Compound; Space group; System; Method; Remark; Result
Sr2IrAuC; P4/mmm; -; HSE12s; -; density of states within about 0.4 eV of the Fermi level 0.304 states/eV per atom
Cs₂RbInI₄; P2/m; neutral rubidium antisite on the cesium site (site 2 of 2), 32 atoms per supercell; HSEsol; -; "calculated widest gap near the Fermi level 3.624 eV; calculated gap between filled and empty levels 3.624 eV"
MoPt₂; Cmmm; -; AM05; -; calculated band gap 0.00 eV
BaPd2Bi3; R-3m; neutral C interstitial, 24-atom cell, from the pure elements; PET-MAD-S 1.6 (machine-learned potential); -; formation energy 5.01 eV
YZrCo₂; P4/mmm; tungsten at the zirconium position, substituted fraction x = 1/8; r2SCAN; -; substitution energy 1.40 eV
TaMo; Pmmm; -; PBEsol; -; density of states within about 0.2 eV of the Fermi level 0.617 states/eV per atom
In3AsSSe2; Pmn21; (100) surface, 8.2 Å film; HSE06; -; surface energy 0.32 J/m²
K₂PtH₄; P4₂/mnm; (100) face, 8.3 Å thick film; TM; doubtful: it includes the strain energy of another functional's geometry; surface energy 0.27 J/m²
Cs₂PdSe₂; Pbam; -; vdW-DF3-opt1; -; formation energy -0.95 eV per atom
Pt₃In₈Ga; Pm-3m; (111) face, 7.4 Å thick film; PBEsol; -; surface energy 0.76 J/m²
rubidium triiodide; Pnma; -; mBEEF; -; calculated band gap 2.42 eV
CsAuS₂; P4/mbm; -; PBEsol; -; "hole mass (harmonic mean over directions) 1.056 m_e; shear modulus (Hill average) 12.68 GPa; Young's modulus (Hill average) 32.66 GPa; elastic constant C11 32.77 GPa; elastic constant C12 14.81 GPa; elastic constant C13 12.96 GPa"
LiSc2NbO6; R3; neutral Nb vacancy, 40-atom cell; r²SCAN+rVV10; -; "net spin moment of the cell 5 μB; largest spin moment on one atom 0.779 μB"
SrNb₇O₉; P4/mmm; -; r2SCAN; -; density of states within about 0.4 eV of the Fermi level 0.253 states/eV per atom
Ti₂HfCN₂; P-3m1; phosphorus at the nitrogen position (site 3 of 3), substituted fraction x = 1/16; r2SCAN; -; "lattice constant a 3.124 Å; lattice constant c 15.21 Å; mean distance from the doped site to its 6 nearest neighbours 2.403 Å; change in volume per atom 2.346 %"
TiTa₂Mn₃; P4/mmm; -; PBEsol; -; magnetic moment 0.05 μB per atom